| Compound | Case | Theory | Remark | Result |
|---|---|---|---|---|
| amorphous InGaZnO4 (cooled at 270 K/ps) | Ga atom (neighbours O at 1.83, 1.86, 1.88 and 1.95 Å; nearest metal Ga at 2.96 Å; 2.15 Å from the defect) at an O vacancy (charge +2; the missing O was bonded to 1 In, 2 Ga and 1 Zn; nearest metals Ga at 2.1 Å, In at 2.2 Å, Ga at 2.3 Å, Zn at 2.4 Å and Ga at 3.6 Å) | LAK ΔSCF on r²SCAN geometries | not checked against measurements; a learned potential made the glass; without the cell's charged background, about 0.2 eV higher per unit of positive charge | Ga 2p core-level shift (CLS) from the mean Ga binding energy in the pristine film 0.92 eV |
| α-quartz silicon(IV) oxide | Cu_Si center, charge 0, spin 3/2, about C2 symmetry, nucleus: Si with 4 O at 1.61 to 1.63 Å, 3.11 Å from the atom with the most spin, mean of 2 alike, the lower in isotropic coupling's size of 2 such | r²SCAN on HSE06 geometries | the isotropic part lacks core polarization | isotropic hyperfine interaction with the ²⁹Si nucleus 0.12 MHz; A_dip(²⁹Si) (A∥ = A_iso + 2A_dip) -0.85 MHz |
| zinc-blende SiC (3C, F-43m) containing 7.6×10²⁰ In atoms/cm³ in place of 1.56% of the C atoms | periodic array of neutral dopants, at the undoped r2SCAN lattice, no spin-orbit coupling | TASK on r²SCAN geometries | not checked against measurements | calculated mean energy of the minority-spin In p level in the gap (above the valence band edge) 1.78 eV; calculated bottom of the minority-spin In p level in the gap (above the valence band edge) 1.40 eV; calculated top of the minority-spin In p level in the gap (above the valence band edge) 2.08 eV; filling of the minority-spin In p level in the gap 67 %; share on In of the minority-spin In p level in the gap 31 % |
| (101)-oriented anatase TiO2 with a clean surface | reaction HfCl3* → HfCl2* + Cl* (further dissociation; following HfCl4 → HfCl3* + Cl*; the grafted Hf is bonded to three O of the surface), 1.16 nm² cell | transition-state theory on rev-vdW-DF2//r²SCAN+rVV10 | not checked against measurements | log10 of the rate coefficient for crossing the barrier, in s⁻¹, at 100 °C 10.5; log10 of the rate coefficient for crossing the barrier, in s⁻¹, at 200 °C 10.9; log10 of the rate coefficient for crossing the barrier, in s⁻¹, at 300 °C 11.1; log10 of the rate coefficient for crossing the barrier, in s⁻¹, at 400 °C 11.3 |